Ca2AgAuCu2Si4 (space group #21); r²SCAN; E_form: -0.4 eV per atom
KAgO2 (space group #12); HSE06; E_form: -0.6 eV per atom
Fr6H2Br3Cl (space group #8); PBEsol; E_form: -1.3 eV per atom
ZrPb3O8 (space group #21); HSE06; E_form: -1.4 eV per atom
KBaHgAs (space group #216); LDA (remark: doubtful: it includes the strain energy of another functional's geometry); E_form: -0.6 eV per atom
HgS (space group #136); MACE-MPA-0 (machine-learned potential); E_form: -0.1 eV per atom; vs experimental value: HgS (phase not stated): formation enthalpy -58.2 kJ/mol (298 K)
Y2AuPd (space group #225); vdW-DF3-opt2; E_form: -0.9 eV per atom
MoPt3 (space group #194); HSE06; E_form: -0.3 eV per atom
Rb2Mg2AsSb (space group #99); PET-MAD-S 1.6 (machine-learned potential); E_form: -0.8 eV per atom
FrLuSe2 (space group #166); PET-MAD-S 1.6 (machine-learned potential); E_form: -1.8 eV per atom
La3YO4Br2I2 (space group #107); r2SCAN+D3(BJ); E_form: -3.3 eV per atom
Ag2MgSiTe4 (space group #121); r2SCAN+rVV10; E_form: -0.3 eV per atom
ZrPd2Ag (space group I4/mmm); r2SCAN+SOC; E_form: -0.6 eV per atom
In4GaAlNP5 (space group #8); PET-MAD-S 1.6 (machine-learned potential); E_form: -0.3 eV per atom
Nb3W5 (space group #229); PET-OMAD-S (machine-learned potential); E_form: 0.0 eV per atom
WNi4Cu (space group F-43m); PBEsol; E_form: 0.0 eV per atom
VPd2Ag (space group #123); HSE06 (remark: doubtful: it includes the strain energy of another functional's geometry); E_form: -0.2 eV per atom
Ta5Nb (space group P4/mmm); MS-PBEl; E_form: 0.0 eV per atom
TiRh2 (space group #65); optB88-vdW; E_form: -0.7 eV per atom
VPtAl (space group #216); PBEsol; E_form: -0.5 eV per atom
Al7P6Sb (space group #160); SevenNet-l3i5 (machine-learned potential); E_form: -0.5 eV per atom
HfAgZn (space group #187); RPA@r2SCAN; E_form: -0.1 eV per atom
KCs2BP2 (space group I4/mmm); PBEsol; E_form: -0.2 eV per atom
Cu3Mn (space group #166); r²SCAN (remark: not the ground state); E_form: 0.1 eV per atom